Simulation summary

Ba3Rh2Ge2 [I4/mmm] was studied in r2SCAN, where its density ρ equals 5.26 g/cm3 and its energy of cohesion equals 4.17 eV atom⁻¹.